Computed values

When ZrAgZn<sub>2</sub> (Fm-3m, cubic) is calculated with r²SCAN, the formation energy is -0.18 eV per atom.
When Cu<sub>2</sub>AgAu (Fm-3m, cubic) is calculated with r²SCAN, the formation energy is 0.01 eV per atom.
We ran r2SCAN+U on PbNiUO<sub>6</sub> (P312, trigonal) and found that its formation energy is -1.99 eV per atom.
We ran r²SCAN on LiAg<sub>2</sub>PSe<sub>4</sub> (I-4, tetragonal) and found that its formation energy is -0.40 eV per atom.
When Fe<sub>3</sub>Ni (P4/mmm, tetragonal) is calculated with r²SCAN, the formation energy is -0.04 eV per atom.
When LiTl<sub>2</sub>AlF<sub>6</sub> (Fm-3m, cubic) is calculated with r²SCAN, the formation energy is -2.97 eV per atom.
We ran r2SCAN+rVV10 on HgGaI (P3m1, trigonal) and found that its formation energy is -0.16 eV per atom.
When Tl<sub>3</sub>PS<sub>4</sub> (Pnma, orthorhombic) is calculated with r2SCAN+rVV10, the formation energy is -0.51 eV per atom.
We ran r²SCAN on TlAgBeF<sub>4</sub> (P2<sub>1</sub>/m, monoclinic) and found that its formation energy is -2.42 eV per atom.
We ran r²SCAN on Sr2In (Pnma) and found that its formation energy is -0.42 eV per atom.
We ran r²SCAN on MgSc2Hf3N6 (C2/m) and found that its formation energy is -1.96 eV per atom.
When KCa<sub>2</sub>Fe<sub>4</sub>As<sub>4</sub>F<sub>2</sub> (I4/mmm, tetragonal) is calculated with r²SCAN, the formation energy is -1.37 eV per atom.
We ran r²SCAN on Sr<sub>4</sub>Pd<sub>4</sub>O<sub>11</sub> (P1, triclinic) and found that its formation energy is -1.60 eV per atom.
When ScNi5Al4 (P4/mmm) is calculated with r²SCAN, the formation energy is -0.62 eV per atom.
We ran r²SCAN on Ca3YB24 (Cmmm) and found that its formation energy is -0.48 eV per atom.
We ran r²SCAN on Ge<sub>2</sub>P<sub>2</sub>S<sub>6</sub> (P2<sub>1</sub>/c, monoclinic) and found that its formation energy is -0.27 eV per atom.
We ran r²SCAN on Rb2NpF6 (Cmcm) and found that its formation energy is -3.63 eV per atom.
When CaIn<sub>4</sub> (Imma, orthorhombic) is calculated with r²SCAN, the formation energy is -0.32 eV per atom.
When La<sub>4</sub>B<sub>4</sub>Cl<sub>5</sub> (C2/m, monoclinic) is calculated with r²SCAN, the formation energy is -1.77 eV per atom.
When ZrV2Ga2 (I4/mmm) is calculated with r²SCAN, the formation energy is -0.41 eV per atom.
When BaCa2Al (P4mm) is calculated with r²SCAN, the formation energy is -0.09 eV per atom.
When NaAuH<sub>2</sub> (R-3m, rhombohedral) is calculated with r²SCAN, the formation energy is -0.23 eV per atom.
When Sr<sub>2</sub>CaCu<sub>3</sub>O<sub>6</sub> (P4/mmm, tetragonal) is calculated with r2SCAN+U, the formation energy is -1.93 eV per atom.
We ran r2SCAN+rVV10 on FrCuZrSe3 (Cmcm) and found that its formation energy is -1.32 eV per atom.